First-principles data

monoclinic WMo3S3Se5 (#6) by GW (G0W0@r2SCAN) -> calculated largest E_g near the Fermi energy 1.255 eV, calculated occupied-unoccupied gap 1.255 eV
tetragonal PaP2 (protactinium diphosphide) (#129), W replacing Pa (W_Pa), 1 in 8 by PBEsol -> electronic DOS in a window of about ±0.4 eV centered on the Fermi energy 0.816 states/eV per atom
rhombohedral Ca2NH (dicalcium nitride hydride) (#166), (11-20) surface plane, 3.5 Å film by HISS -> E_vac − E_CBM 0.99 eV
trigonal Ba3Se2Po (#164) by r2SCAN+D3(BJ)-ATM -> enthalpy of formation -2.21 eV atom⁻¹
hexagonal Ti2Cu3Al (#194) by MACE-MPA-0 (machine-learned potential) -> wavenumber of the lowest-lying optical phonon at the Brillouin zone centre (negative if imaginary) 64.77 cm^-1
orthorhombic Si2CGe (#25), B replacing Si (B_Si) (site 6 of 6), 1 in 24 by r2SCAN -> electronic DOS in a window of about ±0.4 eV centered on the Fermi energy 0.105 states/eV per atom
monoclinic Gd2Ge2O7 (gadolinium digermanate) (#12), (110) surface plane, 11.1 Å film by PBEsol -> max. atomic spin moment m_s 6.857 μB
monoclinic Mg5ZnIn2 (#12), neutral Zn-on-Mg antisite defect (Zn_Mg) (next to 8 Mg and 4 Zn), 32-atom cell, from the pure elements by r2SCAN -> ΔE_f -0.09 eV